Simulation summary

| crystal | system | theory | remark | E_ads before reaction (negative = bound) [eV] | E(separated products) − E(separated reactants) [eV] | E_rxn with the gaseous product still adsorbed, relative to the separated reactants [eV] | product desorption energy [eV] |
|---|---|---|---|---|---|---|---|
| dried amorphous SiO2, with strained, exposed Si and 1.4 free OH per nm² | reaction O-H* + AlMe3 → O-AlMe2* + CH4 (first ligand exchange), 1.45 nm² cell | r2SCAN+rVV10 | not checked against measurements; one patch of a glass that a learned potential made | -1.04 | -2.33 | -2.43 | 0.10 |